DFT results

Compound; Symmetry; Case; Functional; Remark; Result
diamond-cubic Ge; Fd-3m; N on Ge's site next to interstitial O, at the measured lattice, charge +1, atom: Ge with 1 O at 1.76 Å, 1 N at 2.04 Å and 2 Ge at 2.51 Å, 1.8 Å from the defect; HSE06 ΔSCF on r2SCAN geometries; "such values missed their lab check; one k-point can split like atoms by about 0.3 eV; it made Ge-O's shifts about four times too small"; Ge 2p core-level shift (CLS) referenced to the ideal bulk crystal 1.13 eV
β-ZrF4(100); -; reaction Zr(CF3COO)* + 3 F* → Zr vacancy + ZrF3(CF3COO)(g) at a top Zr atom (originally bonded to 6 F), 1.54 nm² cell; ωB97M-V//r2SCAN+rVV10; not checked against measurements; ΔE_des of the etch product 4.18 eV
SiH4(a) → SiH3(a) + H(a) on the Mo(110) surface with a preadsorbed bromine density of 3.6 atoms/nm²; -; surface cell area 1.12 nm²; r2SCAN+rVV10//rev-vdW-DF2; "the same calculation in rev-vdW-DF2 missed its lab check on clean surfaces' barriers; an adsorbed state may be short-lived; it may split as it lands"; activation energy from the adsorbed reactant 0.06 eV
gaseous IrCl3Br; -; name: bromotrichloroiridium; PBE0-D3(BJ)//ωB97X-D3(BJ); not checked against measurements; vertical detachment energy of the anion 4.48 eV
Mg-doped BaTiO3 perovskite (1 Mg replacing Ba per 8 f.u.); -; SG P4mm, relaxed to stress = 0, a_pc ≤ b_pc ≤ c_pc, 1 domain, 0 K, const. strain; DFT (PBEsol); "the same calculation in r2SCAN+rVV10 missed its lab check; the cell is polar, so this may be a frozen ferroelectric's response"; "average total (electronic + ionic) dielectric constant 128; total (electronic + ionic) dielectric constant along a 183; static relative permittivity along the b axis 183; static dielectric tensor component ε_cc 20.0"
gas-phase reaction CH3CH2OH + Si(OH)(OSiH3)3 → H2O + Si(OSiH3)3(OCH2CH3); -; "second reactant: a molecular model of a lone silanol; surface modeled: silica"; PW6B95-D3(BJ)//ωB97X-D3(BJ); not checked against measurements; enthalpic barrier at 298 K from infinitely separated reactants along the singlet reaction path 67.7 kJ/mol
amorphous SiO2 with 4.1 OH per nm²; -; "reaction Mo(CO)6 → Mo(CO)5* + CO at a full inhibitor layer of bis(dimethylamino)dimethylsilane (bound by SiMe2(NMe2)2 + H* → SiC4H12N* + C2H7N; 2.1 per nm²), less one molecule per cell,, 1.45 nm² cell"; ωB97M-V//r2SCAN+rVV10; "not checked against measurements; one patch of a glass that a learned potential made; the reference layer relaxed to a lower form; the slab has a lower form"; "apparent barrier (transition state vs. separated reactants) 0.65 eV; ΔE‡ (from the adsorbed state) 1.30 eV; TS energy on the inhibited surface relative to that on the uninhibited surface, each at its best site 0.43 eV; ΔE, separated reactants → adsorbed products 0.45 eV; ΔE, separated reactants → separated products 0.65 eV"
amorphous mixed oxide of indium, gallium and zinc in the atomic proportions 2:1:1; -; "O atom (bonded to 3 In; to 4 In without the defect; 2.21 Å from the defect) at an O vacancy (charge +2; the missing O was bonded to 2 In and 1 Ga; nearest metals In at 2.3 Å, Ga at 2.4 Å, In at 2.4 Å, In at 2.7 Å and Ga at 3.5 Å)"; LAK on r2SCAN geometries; "such values missed their lab check; a learned potential made the glass; includes a lasting rearrangement of the glass"; ¹⁷O quadrupole coupling constant (C_Q) 5.68 MHz